Calculated properties

According to DD-RSH-CAM, B₂PAs [I4̄2d] (ε = +1.6% along [001], all other strain components zero) has a calculated band gap of 1.83 eV.